{"formula": "HfNb3In2", "sg": "P1", "xc": "DFT (r2SCAN)", "maximum first-shell Hf–neighbour separation r_max [Å]": 3.618}
{"formula": "Ca4HfPtO8", "sg": "P2/m", "case": "-1.5% biaxial strain in the (010) plane", "xc": "DFT (r2SCAN)", "maximum first-shell Hf–neighbour separation r_max [Å]": 2.121, "strain perpendicular to the (010) plane [%]": 0.787}
{"formula": "HfY2O5", "sg": "No. 63", "case": "+2.4% (001) biaxial strain", "xc": "DFT (r2SCAN)", "maximum first-shell Hf–neighbour separation r_max [Å]": 2.183, "strain perpendicular to the (001) plane [%]": -1.504}
{"formula": "Zr2HfS5Te", "sg": "No. 1", "case": "+1% (001) biaxial strain", "xc": "HSE06+D3", "maximum first-shell Hf–neighbour separation r_max [Å]": 2.547, "strain perpendicular to the (001) plane [%]": -0.397}
{"formula": "Al2HfF8", "sg": "No. 12", "case": "-2% (010) biaxial strain", "xc": "hybrid DFT (HSE06)", "maximum first-shell Hf–neighbour separation r_max [Å]": 1.997, "strain perpendicular to the (010) plane [%]": 0.642}
{"formula": "HfGe2", "sg": "No. 63", "case": "ε_[100] = +1.5%, uniaxial", "xc": "DFT (r2SCAN)", "maximum first-shell Hf–neighbour separation r_max [Å]": 3.135, "average lateral strain [%]": -0.438}
{"formula": "ZrHfO2Se2", "sg": "No. 25", "case": "8 GPa", "xc": "DFT-PBEsol", "maximum first-shell Hf–neighbour separation r_max [Å]": 1.948, "change in cell volume [%]": -6.760}
{"formula": "HfMo3N4", "sg": "C2/m", "case": "-3% uniaxial strain along [001]", "xc": "DFT (r2SCAN)", "maximum first-shell Hf–neighbour separation r_max [Å]": 2.239, "average lateral strain [%]": 0.682}
{"formula": "Hf6CN5", "sg": "No. 12", "case": "ε_[010] = -2.4%, uniaxial", "xc": "DFT-PBEsol", "maximum first-shell Hf–neighbour separation r_max [Å]": 2.288, "average lateral strain [%]": 0.637}
{"formula": "HfScNO2", "sg": "No. 24", "case": "+1% (001) biaxial strain", "xc": "hybrid DFT (HSE06)", "maximum first-shell Hf–neighbour separation r_max [Å]": 2.184, "strain perpendicular to the (001) plane [%]": -0.796}
{"formula": "Hf2TiVO8", "sg": "Pmm2", "case": "at 1.5 GPa", "xc": "DFT (r2SCAN)", "maximum first-shell Hf–neighbour separation r_max [Å]": 2.186, "change in cell volume [%]": -0.818}
{"formula": "HfTi3O8", "sg": "Cm", "case": "-1% biaxial strain in the (100) plane", "xc": "DFT (r2SCAN)", "maximum first-shell Hf–neighbour separation r_max [Å]": 2.145, "strain perpendicular to the (100) plane [%]": 1.456}